DFT results

C8H14O12Zn [P-1] by r²SCAN+rVV10 => electron effective mass at 7° from the b axis 1.9 m0, effective electron mass at 7° to the a direction 3.2 m0, electron mass 2° off the ab-plane normal 46 m0
Ca2ScUO6 [P2_1/c] by r²SCAN+U => electron mass 7° off the ab-plane normal 1.6 m0, electron effective mass along b 2.0 m0, effective electron mass at 7° to the a direction 2.4 m0
Rb2Pu3ZrO12 [Cm] by r²SCAN => electron mass 22° off the ab-plane normal 3.0 m0, electron effective mass along b 8.6 m0, conduction-band effective mass at 2° from [10−1] 27 m0
Li3PoO3(OH) [P21/m] by r²SCAN+rVV10 => effective electron mass at 2° to the a* axis 1.1 m0, electron effective mass along b 1.8 m0, electron effective mass m_e* at 2° from c 4.5 m0
ZnTaNbO6 [P-31c] by r²SCAN => effective mass of conduction electrons within the a–b plane 1.2 m0, m_e* along c 1.4 m0
CaBiVO5 [P2_1/c] by r²SCAN => electron effective mass along b 4.4 m0, electron effective mass m_e* at 2° from c 8.6 m0, effective electron mass at 2° to the a* axis 19 m0
LaMoO4Br [Pc] by r²SCAN => m_e* along c 2.0 m0, electron effective mass along b 4.5 m0
K2NiP2 [Cmcm] by r²SCAN => electron effective mass m_e* along the a direction 0.65 m0, m_e* along c 3.4 m0, electron effective mass along b 5.6 m0
ScPu2Br6 [C2/m] by r²SCAN+rVV10 => electron effective mass along b 4.7 m0, conduction-band effective mass at 26° from [101] 14 m0
AgPbAsO4 [P-1] by r²SCAN => conduction-band effective mass at 28° from [111] 0.56 m0, conduction-band effective mass at 15° from [01−1] 0.73 m0, conduction-band effective mass at 13° from [1−1−1] 1.6 m0
K5H3Br2 [C2/m] by r²SCAN+rVV10 => effective electron mass at 16° to the a direction 0.46 m0, electron effective mass along b 0.61 m0, electron mass 16° off the ab-plane normal 1.4 m0
FrGa(SO4)2 [P-3] by r²SCAN => effective mass of conduction electrons within the a–b plane 0.54 m0, m_e* along c 0.57 m0